Within r²SCAN molecular dynamics, one impact of a neutral 25 eV Ar atom on F-bearing amorphous Al₂O₃, rearranged (impinging normally, impact parameters 1.32 Å (F, 0.7 Å above the top) and 1.45 Å (Al, 0.5 Å below the top), slab 0 K) (remark: one trajectory, not a mean; a learned potential made the glass) is found to have a maximum recoil energy of any F target atom of 5.62 eV.